{"compound": "AgAlF6KRb", "space_group": "F-43m", "method": "DFT-PBE", "CBM effective mass [m0]": 0.54}
{"compound": "InO3Sc", "space_group": "R-3", "method": "DFT-PBEsol", "CBM effective mass [m0]": 0.42}
{"compound": "AsLiSe2", "space_group": "C2/m", "method": "DFT-r2SCAN", "CBM effective mass [m0]": 0.25}
{"compound": "ZnInAlO4", "space_group": "Imma", "method": "DFT-PBE", "CBM effective mass [m0]": 0.24}